Calculated properties

ordered RuCl2.5Br0.5 (space group Amm2), S substitutional on Cl (site 1 of 3), 1/20 substitution
functional: BEEF-vdW
density of states within about 0.4 eV of the Fermi energy: 0.739 states/eV per atom

NbNi2Al (space group P63/mmc), neutral missing Al atom, supercell of 32 atoms
functional: DFT-PBEsol
density of states within about 0.4 eV of the Fermi energy: 0.649 states/eV per atom

Hf2Ta2C3 (space group P-1), neutral interstitial Hf, supercell of 35 atoms
functional: rev-vdW-DF2
density of states within about 0.4 eV of the Fermi energy: 0.318 states/eV per atom

Ca6IrAg5 (space group C2/m), Cd substitutional on Ag (next to 8 Ca), 1/15 substitution
functional: r2SCAN+SOC
density of states within about 0.4 eV of the Fermi energy: 0.575 states/eV per atom